Task: estimate the GGA-PBEsol result for monoclinic Ba2YZrO6 (C2/m) ((010) in-plane biaxial strain of +1.5%).
Answer: power reflection coefficient at 589 nm 7.588 %, refractive index at a wavelength of 589 nm 1.758, extinction coefficient at 589 nm 0.055, refractive index at a wavelength of 193 nm 2.510 and extinction coefficient at 193 nm 1.116

Task: estimate the GGA-PBEsol result for A15 Nb3Si (Pm-3n) (+2.4% biaxial strain in the (111) plane, other dimensions held).
Answer: power reflection coefficient at 589 nm 57.56 %, refractive index at a wavelength of 589 nm 3.570, extinction coefficient at 589 nm 3.572, refractive index at a wavelength of 193 nm 1.938 and extinction coefficient at 193 nm 2.579

Task: estimate the HSE06+BSE result for orthorhombic SrPbHf2O6 (Pmma) (Pmma chemical order, 33% hetero-pairs).
Answer: power reflection coefficient at 589 nm 16.37 % and refractive index at a wavelength of 589 nm 2.359

Q: What does HSE give for rhombohedral SrNiH6 (R-3m) (remark: doubtful: two programs disagree under PBEsol)?
A: The power reflection coefficient at 589 nm is 14.31 %.

Task: estimate the rev-vdW-DF2 result for monoclinic As2SSe2 (C2/m) (at a pressure of 2 GPa).
Answer: power reflection coefficient at 589 nm 58.82 %, refractive index at a wavelength of 589 nm 5.691, refractive index at a wavelength of 193 nm 0.900 and extinction coefficient at 193 nm 1.760
Measurements on As2SSe2 (amorphous) at ambient pressure find a refractive index of 2.7 (at 1550 nm).

Task: estimate the HSE result for tetragonal Cs5AuO2Te (P4/mmm) (uniaxial strain ε = +1.5% along [001]).
Answer: power reflection coefficient at 589 nm 10.57 %, refractive index at a wavelength of 589 nm 1.964, extinction coefficient at 589 nm 0.000, refractive index at a wavelength of 193 nm 1.485 and extinction coefficient at 193 nm 0.572

Task: estimate the r²SCAN result for In7N3Sb2As2 (P1).
Answer: power reflection coefficient at 589 nm 36.58 %, refractive index at a wavelength of 589 nm 3.413, extinction coefficient at 589 nm 1.432, refractive index at a wavelength of 193 nm 1.499 and extinction coefficient at 193 nm 2.106

Q: What does GGA-PBEsol give for tetragonal Cu2NiAl3 (P4/mmm) (at the lattice parameters of Ru2NiAl3)?
A: The power reflection coefficient at 589 nm is 66.62 %, the refractive index at a wavelength of 589 nm is 2.748, the extinction coefficient at 589 nm is 4.346, the refractive index at a wavelength of 193 nm is 1.112 and the extinction coefficient at 193 nm is 2.184.

Task: estimate the GGA-PBEsol result for orthorhombic Nb2Ni5Pd5 (Pmmm).
Answer: power reflection coefficient at 589 nm 63.81 %, refractive index at a wavelength of 589 nm 4.249, extinction coefficient at 589 nm 4.406, refractive index at a wavelength of 193 nm 1.027 and extinction coefficient at 193 nm 2.073

Q: What does WC give for Sc2FeIn (P4/mmm)?
A: The power reflection coefficient at 589 nm is 52.17 %, the refractive index at a wavelength of 589 nm is 3.664, the extinction coefficient at 589 nm is 2.981, the refractive index at a wavelength of 193 nm is 0.905 and the extinction coefficient at 193 nm is 2.087.

Task: estimate the MN15-L result for tetragonal In5H9 (I4mm).
Answer: power reflection coefficient at 589 nm 44.33 %, refractive index at a wavelength of 589 nm 1.702, extinction coefficient at 589 nm 2.220, refractive index at a wavelength of 193 nm 1.004 and extinction coefficient at 193 nm 1.579

Task: estimate the GGA-PBEsol result for cubic TiMn4Al (F-43m) ((111) in-plane biaxial strain of -3%).
Answer: power reflection coefficient at 589 nm 64.44 %, refractive index at a wavelength of 589 nm 3.236, extinction coefficient at 589 nm 4.297, refractive index at a wavelength of 193 nm 0.867 and extinction coefficient at 193 nm 2.175

Q: What does HSE06+BSE give for tetragonal YAlO2S (P4mm) ((001) in-plane biaxial strain of -3.6%)?
A: The power reflection coefficient at 589 nm is 14.96 % and the refractive index at a wavelength of 589 nm is 2.262.

Task: estimate the SOGGA result for monoclinic Cd2SnZnO4 (P2/m) (at a pressure of 16 GPa).
Answer: power reflection coefficient at 589 nm 24.82 %, refractive index at a wavelength of 589 nm 2.390, extinction coefficient at 589 nm 1.107, refractive index at a wavelength of 193 nm 1.828 and extinction coefficient at 193 nm 1.157

Q: What does GGA-PBEsol give for tetragonal K2CuAuBr6 (I4/mmm) (at the lattice parameters of K2CuAuCl6)?
A: The power reflection coefficient at 589 nm is 28.34 %, the refractive index at a wavelength of 589 nm is 0.994, the extinction coefficient at 589 nm is 1.254, the refractive index at a wavelength of 193 nm is 2.209 and the extinction coefficient at 193 nm is 0.667.

Q: What does GGA-PBEsol give for AlB2As3 (P63mc) (on the lattice of AlB2P3)?
A: The power reflection coefficient at 589 nm is 30.74 %, the refractive index at a wavelength of 589 nm is 3.449, the extinction coefficient at 589 nm is 0.356, the refractive index at a wavelength of 193 nm is 1.915 and the extinction coefficient at 193 nm is 3.229.

Q: What does r²SCAN give for TaV2Ge2 (P4/mbm)?
A: The power reflection coefficient at 589 nm is 51.90 %, the refractive index at a wavelength of 589 nm is 3.118, the refractive index at a wavelength of 193 nm is 2.268 and the extinction coefficient at 193 nm is 2.588.

Q: What does G0W0+BSE give for tetragonal Ba2HfGeO6 (P4/mmm)?
A: The power reflection coefficient at 589 nm is 12.27 % and the refractive index at a wavelength of 589 nm is 2.079.

Task: estimate the r²SCAN result for LiMnSbO (Pmma).
Answer: power reflection coefficient at 589 nm 45.44 %, refractive index at a wavelength of 589 nm 2.552, extinction coefficient at 589 nm 2.469, refractive index at a wavelength of 193 nm 1.539 and extinction coefficient at 193 nm 1.397

Task: estimate the MN12-L result for tetragonal Au5Al2 (I4/mmm) (at a pressure of 2.5 GPa).
Answer: power reflection coefficient at 589 nm 63.82 %, refractive index at a wavelength of 589 nm 1.997, extinction coefficient at 589 nm 3.619, refractive index at a wavelength of 193 nm 1.519 and extinction coefficient at 193 nm 1.462

Task: estimate the r2SCAN+D3(BJ) result for orthorhombic In3B3N4As2 (Amm2) (at the lattice parameters of Ga3B3N4As2) (remark: doubtful: the result may have an error that comes from the set-up or the analysis).
Answer: power reflection coefficient at 589 nm 16.68 %, refractive index at a wavelength of 589 nm 2.291 and extinction coefficient at 589 nm 0.410

Task: estimate the r²SCAN result for TaCo2Al5 (I4/mmm) (at 6 GPa).
Answer: power reflection coefficient at 589 nm 54.05 %, refractive index at a wavelength of 589 nm 3.842, extinction coefficient at 589 nm 3.162, refractive index at a wavelength of 193 nm 1.843 and extinction coefficient at 193 nm 2.689

Q: What does rev-vdW-DF2 give for Mg2Cu3ZnO6 (Pm) (remark: doubtful: a missing or small moment may come from starting with too little spin, or none)?
A: The power reflection coefficient at 589 nm is 31.77 %, the refractive index at a wavelength of 589 nm is 1.413, the extinction coefficient at 589 nm is 1.569, the refractive index at a wavelength of 193 nm is 1.841 and the extinction coefficient at 193 nm is 0.828.

Task: estimate the r²SCAN result for tetragonal VBPO (P4/nmm).
Answer: power reflection coefficient at 589 nm 32.89 %, refractive index at a wavelength of 589 nm 2.917, extinction coefficient at 589 nm 1.429, refractive index at a wavelength of 193 nm 1.659 and extinction coefficient at 193 nm 1.846